Q: What does GGA-PBEsol give for Ti2Zr2O (space group P4/mmm) (-0.8% biaxial strain in the (110) plane)?
A: The reflectance at 589 nm is 61.55 %, the n at 589 nm is 3.225, the extinction coefficient k at 589 nm is 3.962, the n at 193 nm is 1.079 and the extinction coefficient k at 193 nm is 1.856.

Q: What does PET-OMAD-S (machine-learned potential) give for monoclinic Te2 Tl1 (space group C2/m, no. 12)?
A: The E_f is -0.03 eV/atom.

Task: estimate the Stillinger-Weber (force field) result for ZnHgSSe (space group P3m1) (-3% biaxial strain in the (10-10) plane).
Answer: average volume per atom 23.2 Å³ per atom

Q: What does r²SCAN give for AlB2-type NbB2?
A: The average volume per atom is 9.2 Å³ per atom.

Q: What does r²SCAN give for La5As4Bi (space group I4/mmm)?
A: The average volume per atom is 31.2 Å³ per atom.

Q: What does r2SCAN+D3(BJ) give for orthorhombic C1 I1 P1 (space group Pmmn, no. 59)?
A: The electron band mass is 0.70 m₀.

Task: estimate the MACE-MPA-0 (machine-learned potential) result for cubic Co1 Fe1 Ti1 V1 (space group F-43m, no. 216) (remark: without LO-TO splitting).
Answer: highest optical phonon frequency at Γ 258 cm^-1

Q: What does r²SCAN give for tetragonal Al1 Ca1 In2 Mn1 (space group P4/mmm, no. 123) (at the lattice parameters of BaMnAlIn2)?
A: The spin polarization P close to the Fermi level is 23.98 %.